Computed values

At the ωB97M-V/SMD//B3LYP-D4 with 12 explicit outer waters level, [CrO2(OH)2](aq) + C3H4O4 ⇌ [CrO2(C3H3O4)(OH)(H2O)](aq) (ligand, in any protonation state: malonate) (remark: not checked against measurements, and ωB97M-V/SMD's mean absolute error on binding constants is 2.5 log units; a species often fell apart among outer waters; a species may have a lower form) shows a log10 of the equilibrium constant at 25 °C of -6.5 and a standard Gibbs energy of reaction at 25 °C of 37.3 kJ/mol.